With PBE, we obtain for Hg$_6$Se$_3$TeS$_2$ in P2 a calculated E$_g$^dir of 0.680 eV.
Calculations on Zr2TiGeO8 in Cm (at 5 GPa) with PBEsol yield an electron band mass of 1.97 m0.
Calculations on PtCoFe$_6$ in P4/mmm (ε$_{biax}$ = +1% in the (001) plane) with PET-OMat-S (machine-learned potential) yield a V/N of 12.4 Å³ per atom.
Calculations on orthorhombic calcium hydride with GLLB-SC yield a calculated band gap of 5.77 eV.